## Pd3Be (space group Cmcm), (010) single crystal, in-plane transport perpendicular to [100], fully diffuse surface scattering (p = 0)
r2SCAN + a Boltzmann size-effect model results
remark: not checked against measurements; its bulk resistivity comes from a calculation that missed its lab check
thin-film resistivity at 295 K (5 nm thick): 17.0 μΩ cm
thin-film resistivity at 295 K (10 nm thick): 13.7 μΩ cm
thin-film resistivity at 295 K (20 nm thick): 11.2 μΩ cm